Calculated properties

| formula | space group | functional | result |
|---|---|---|---|
| Li7Fe2O2Cl9 | Immm | r2SCAN+U+rVV10 | highest magnetic moment on any atom 3.84 Bohr magnetons; magnetic polarization J 0.00 T; magnetic energy difference ΔE = E_other − E_FM (lowest-energy other order) -145 meV per magnetic atom |
| EuNiIr | No. 74 | DFT (r2SCAN) | highest magnetic moment on any atom 6.73 Bohr magnetons; magnetic polarization J 1.45 T; magnitude of the spin polarisation of the Fermi-level density of states 78 % |
| Y2MnCo3 | No. 15 | DFT (r2SCAN) | highest magnetic moment on any atom 3.29 Bohr magnetons; magnetic polarization J 0.74 T; magnitude of the spin polarisation of the Fermi-level density of states 35 %; magnetic energy difference ΔE = E_other − E_FM (lowest-energy other order) 95 meV per magnetic atom |
| Sr2MnP2 | No. 72 | DFT-PBE | highest magnetic moment on any atom 3.33 Bohr magnetons; magnetic polarization J 0.00 T; magnetic energy difference ΔE = E_other − E_FM (lowest-energy other order) -430 meV per magnetic atom |
| LiZrCo4 | No. 216 | DFT-PBE | highest magnetic moment on any atom 1.27 Bohr magnetons; magnetic polarization J 0.65 T; magnitude of the spin polarisation of the Fermi-level density of states 65 %; magnetic energy difference ΔE = E_other − E_FM (lowest-energy other order) 24 meV per magnetic atom |
| KOsO3 | R-3m | DFT (r2SCAN) | highest magnetic moment on any atom 1.01 Bohr magnetons |
| Cs2TcF7 | P4/nmm | DFT (r2SCAN) | highest magnetic moment on any atom 1.05 Bohr magnetons; magnetic polarization J 0.00 T; magnetic energy difference ΔE = E_other − E_FM (lowest-energy other order) -1 meV per magnetic atom |
| MnCo3N | Pm-3m | DFT (r2SCAN) | highest magnetic moment on any atom 3.88 Bohr magnetons; magnetic polarization J 1.87 T; magnitude of the spin polarisation of the Fermi-level density of states 15 %; magnetic energy difference ΔE = E_other − E_FM (lowest-energy other order) 131 meV per magnetic atom |
| Rb2PbPdF6 | No. 225 | DFT (r2SCAN) | highest magnetic moment on any atom 1.37 Bohr magnetons; magnetic polarization J 0.00 T; magnetic energy difference ΔE = E_other − E_FM (lowest-energy other order) -29 meV per magnetic atom |
| AgIrF6 | No. 132 | DFT (r2SCAN) | highest magnetic moment on any atom 0.89 Bohr magnetons; magnetic polarization J 0.00 T; magnetic energy difference ΔE = E_other − E_FM (lowest-energy other order) -1 meV per magnetic atom |
| Mn5Sb2F30 | No. 2 | r2SCAN+U | highest magnetic moment on any atom 2.38 Bohr magnetons; magnetic polarization J 0.00 T; magnetic energy difference ΔE = E_other − E_FM (lowest-energy other order) -2 meV per magnetic atom |
| TaFeRu2 | No. 225 | DFT (r2SCAN) | highest magnetic moment on any atom 3.48 Bohr magnetons; magnetic polarization J 0.95 T; magnitude of the spin polarisation of the Fermi-level density of states 18 %; magnetic energy difference ΔE = E_other − E_FM (lowest-energy other order) 56 meV per magnetic atom |
| YFe | No. 141 | DFT (r2SCAN) | highest magnetic moment on any atom 2.66 Bohr magnetons; magnetic polarization J 0.00 T; magnitude of the spin polarisation of the Fermi-level density of states 0.0 %; magnetic energy difference ΔE = E_other − E_FM (lowest-energy other order) -62 meV per magnetic atom |
| VICl | No. 198 | r2SCAN+U+rVV10 | highest magnetic moment on any atom 2.58 Bohr magnetons; magnetic polarization J 0.48 T; magnetic energy difference ΔE = E_other − E_FM (lowest-energy other order) 6.5 meV per magnetic atom |
| KCr3O8 | No. 12 | DFT (r2SCAN) | highest magnetic moment on any atom 2.22 Bohr magnetons; magnetic polarization J 0.00 T; magnetic energy difference ΔE = E_other − E_FM (lowest-energy other order) -12.2 meV per magnetic atom |
| CsRuF3 | No. 123 | hybrid DFT (HSE06) | highest magnetic moment on any atom 2.85 Bohr magnetons; magnetic polarization J 0.00 T; magnetic energy difference ΔE = E_other − E_FM (lowest-energy other order) -139 meV per magnetic atom |